Crystal & Symmetry & System & Theory & Remark & Result & expt. \\
\hline
Hf2S2SeTe & Pm & Ta substituting for Hf (next to 5 S and 1 Se), 1 in 8 & DFT (PBE) & - & DOS near E$_F$ (about ±0.4 eV) 0.444 states/eV per atom & - \\
Zn$_4$CdS$_5$ & R3m, rhombohedral & - & DFT-LDA & - & CBM effective mass 0.16 m_e & - \\
Pb$_4$AuRh(1 0 0) & I422, tetragonal & 7.1 Å thick & DFT-LDA & - & surface formation energy 0.72 J/m2 & - \\
Zn3SSeTe & P3m1 & - & DFT (PBE) & - & elastic tensor component C$_{13}$ 31.16 GPa; elastic tensor component C$_{33}$ 106.0 GPa; elastic tensor component C$_{44}$ 23.01 GPa; ν$_{VRH}$ 0.290; polycrystalline longitudinal sound velocity 4.262 km/s; transverse elastic wave velocity in the polycrystal 2.316 km/s & - \\
SnHfSeSTe$_2$ & - & 2D form & PW91 & doubtful: it includes the strain energy of another functional's geometry & enthalpy of mixing from the two-dimensional end members HfSnSe$_2$Te$_2$ and HfSnS$_2$Te$_2$ of the same structure type 1.367 meV per atom & - \\
2H-GaSb(11$\bar{2}$0) & - & 10.8 Å thick & HSE06 hybrid DFT & - & electron affinity (EA) 3.67 eV & GaSb (zinc blende, F-43m): electron affinity = 4.06 eV \\
W2NbSiGe5 & #8 & (010) slab, 7.0 Å thick film & DFT (PBE) & - & WF 4.29 eV & - \\
AlZnMg$_{14}$ & Amm2, orthorhombic & neutral vacancy on the Mg sublattice (site 5 of 7), 32 atoms per supercell & DFT (PBE) & - & average outward displacement of the defect's nearest neighbors -0.045 Å; maximum displacement of a host atom from its unrelaxed position 0.284 Å & - \\
SnSbPS$_6$ & R3, rhombohedral & Sn-site Ga, on 1 of 4 sublattice sites & HSEsol & - & calculated width of the largest electronic gap close to E$_F$ 1.084 eV; calculated E$_{LUMO}$ − E$_{HOMO}$ 0.058 eV; highest spin magnetic moment among all atomic sites 0.058 μB & - \\
KSbSe$_2$(0 0 1) & P2/c, monoclinic & 12.5 Å thick & HSE06@PBE & - & electron affinity (EA) 3.48 eV & - \\
Nb4Co4SnPb3 & P-43m & - & PW91 & doubtful: it includes the strain energy of another functional's geometry & formation energy from the elements -0.08 eV per atom & - \\
TiHfMg$_2$O$_6$ & P4/mmm, tetragonal & - & DFT (PBEsol) & - & average volume per atom 12.1 Å³/atom & - \\